{"compound": "KZnSb", "space_group": "P-6m2", "method": "r2SCAN meta-GGA", "remark": "the crystal is unstable", "Δ_rE for release of Sb(s) [eV per Sb atom]": 0.96}